Computed values

compound, case, method, remark, Hf 4f7/2 CLS relative to the substrate component [eV]
"bare, unpassivated (-111) surface of the monoclinic polymorph of HfO2", "surface Hf atom (bonded to 6 O, and to C of the adsorbate; 1.4 Å below the adsorbate-free surface's top heavy atom) beside intact adsorbed acetylacetone (enol), coverage 0.76 per nm²", PBEsol ΔSCF on r²SCAN+rVV10 geometries, "its lab check passed, but had no case like this; at best metastable, as a reacted form is lower; less sure for a transition metal in a compound", 0.01